Computed values

hybrid DFT (HSE06) gives In substituting for Mg in Mg2Cd3HgTe6 (P-4m2) (1 in 8) a calculated maximum gap around the Fermi energy of 1.232 eV and a calculated E_gap (HOMO-LUMO) of 0.000 eV.
optB86b-vdW predicts that a neutral Hf-on-Zr antisite in a sheet of Hf3Zr2Se10 (30-atom cell) has a calculated maximum gap around the Fermi energy of 0.429 eV and a calculated E_gap (HOMO-LUMO) of 0.429 eV.